First-principles data

rhombohedral La2PTe(11-20) [No. 160], 12.7 Å thick by r2SCAN meta-GGA → mean nearest-neighbour (NN) spacing 2.954 Å, z_max − z_min of the slab's atomic positions 11.08 Å, shortest interatomic contact 2.794 Å
MgTiN2 [R-3m], (11-20) surface, 13.5 Å film by HSE06 hybrid DFT → mean nearest-neighbour (NN) spacing 2.016 Å, z_max − z_min of the slab's atomic positions 11.98 Å, shortest interatomic contact 1.896 Å
frankdicksonite (BaF2), (110) slab, 6.5 Å thick by HSE06 hybrid DFT → mean nearest-neighbour (NN) spacing 2.610 Å, z_max − z_min of the slab's atomic positions 4.216 Å, shortest interatomic contact 2.578 Å
Y2HfGa2, (100) film, about 14 Å thick (on the ordered crystal's own axes), with In for the outermost Ga by GGA-PBEsol → mean nearest-neighbour (NN) spacing 2.815 Å, thickness between the outermost atoms 13.39 Å, minimum distance d_min from a substitution site to any atom in the rest of the slab 2.843 Å
TaSSe [R3m], sheet, 1 layer by r2SCAN+D3(BJ) → mean nearest-neighbour (NN) spacing 2.511 Å, thickness between the outermost atoms 3.208 Å, length of lattice vector a 3.393 Å
tetragonal Pt3V2(110) [No. 139], 7.6 Å thick by r2SCAN meta-GGA → mean nearest-neighbour (NN) spacing 2.578 Å, z_max − z_min of the slab's atomic positions 5.758 Å, shortest interatomic contact 2.526 Å
Pt7Ag2 [P-31m], (0001) surface, 6.9 Å film by r2SCAN meta-GGA → mean nearest-neighbour (NN) spacing 2.742 Å, z_max − z_min of the slab's atomic positions 4.638 Å, shortest interatomic contact 2.722 Å
tetragonal AgDySb2(101) [No. 129], 7.9 Å thick by GGA-PBEsol → mean nearest-neighbour (NN) spacing 2.872 Å, z_max − z_min of the slab's atomic positions 7.549 Å, shortest interatomic contact 2.706 Å
Ba4SnF10 [I4/m], (100) surface, 9.6 Å film by r2SCAN meta-GGA → mean nearest-neighbour (NN) spacing 2.411 Å, z_max − z_min of the slab's atomic positions 8.557 Å, shortest interatomic contact 2.135 Å
LaMg2Sn2Zn2, slab model of the (11-20) surface, around 9 Å in thickness, indices relative to the ordered structure's axes, outermost Mg exchanged for Cd by GGA-PBEsol → mean nearest-neighbour (NN) spacing 2.860 Å, thickness between the outermost atoms 7.851 Å, minimum distance d_min from a substitution site to any atom in the rest of the slab 2.786 Å
Nb5Ni [Cmmm], (010) surface, 13.2 Å film by r2SCAN meta-GGA → mean nearest-neighbour (NN) spacing 2.684 Å, z_max − z_min of the slab's atomic positions 11.06 Å, shortest interatomic contact 2.587 Å
CrIr5 [Amm2], (110) surface, 6.9 Å film by GGA-PBEsol → mean nearest-neighbour (NN) spacing 2.545 Å, z_max − z_min of the slab's atomic positions 5.434 Å, shortest interatomic contact 2.462 Å
Pd3Ge4 [R-3m], (11-20) surface, 9.8 Å film by r2SCAN meta-GGA → mean nearest-neighbour (NN) spacing 2.483 Å, z_max − z_min of the slab's atomic positions 8.121 Å, shortest interatomic contact 2.427 Å
monoclinic AlAs3BGa(010) [No. 8], 3.8 Å thick by HSE06 hybrid DFT → mean nearest-neighbour (NN) spacing 2.140 Å, z_max − z_min of the slab's atomic positions 2.313 Å, shortest interatomic contact 1.989 Å
orthorhombic InScTe3 [No. 36], 2D form, thickness 1 layer by r2SCAN+rVV10 → mean nearest-neighbour (NN) spacing 2.805 Å, thickness between the outermost atoms 8.334 Å, length of lattice vector a 4.274 Å, unit-cell parameter b 7.079 Å
Zr3TaSe7Te [Cm], sheet, 2 layers by r2SCAN+D3(BJ) → mean nearest-neighbour (NN) spacing 2.657 Å, thickness between the outermost atoms 9.861 Å, average interlayer spacing 6.322 Å